Calculated properties

Crystal  Case  Functional  Remark  Result
otherwise H-covered Si(001)-2×1, strained by +1.5% in its plane  reaction Cl* + H* → HCl(g) (recombinative desorption) at neighbouring atoms of two dimers in one row (Si-Cl and Si-H), 2.44 nm² cell  rev-vdW-DF2//r2SCAN+rVV10  r2SCAN+rVV10 missed its lab check on barriers; a lower path may exist  Ea 2.74 eV; ΔE‡_rev (adsorbed products) -0.13 eV; overall energy barrier including desorption (largest rise from any state to a later one) 3.08 eV
otherwise H-covered Ge(001) with a (2×1) reconstruction  reaction SiH3Cl(g) → SiH2Cl* + H* (dissociative adsorption) at the two atoms of one dimer (bare Ge and bare Ge), surface supercell of 2.56 nm²  RPBE//r2SCAN+rVV10  r2SCAN+rVV10 missed its lab check on barriers  Ea (relative to the adsorbed state) 0.52 eV; apparent activation energy (TS relative to the separated reactants) 0.60 eV; barrier for the reverse reaction 1.55 eV; maximum uphill energy along the reaction pathway, from any state to any later one 0.60 eV
α-cristobalite SiO2(101) with single silanols (one OH per surface Si) at 4.9 per nm²  reaction O-InMe2* + NH3 → O-InMe(NH2)* + CH4 (co-reactant's ligand exchange; following O-H* + InMe3 → O-InMe2* + CH4; the grafted In is bonded to one O and one OH of the surface), surface supercell of 1.63 nm²  r2SCAN+rVV10  this method missed its lab check on barriers  Ea (relative to the adsorbed state) 1.04 eV; apparent activation energy (TS relative to the separated reactants) 0.20 eV; ΔE‡_rev (adsorbed products) 1.01 eV
a-HfO2 (6.7 OH/nm²)  reaction [C6H5N]H* + Hf(NEtMe)4 → [C6H5N]Hf(NEtMe)3* + HNEtMe (Hf(NEtMe)4 = tetrakis(ethylmethylamido)hafnium) at a full inhibitor layer of aniline (bound by aniline + OH* → C6H6N* + H2O; 4.2 per nm²), less one molecule per cell,, supercell area of 1.19 nm²  r2SCAN+rVV10  not checked against measurements; crowded by its periodic images; one patch of a glass that a learned potential made  activation energy Ea referenced to the adsorbed state 1.12 eV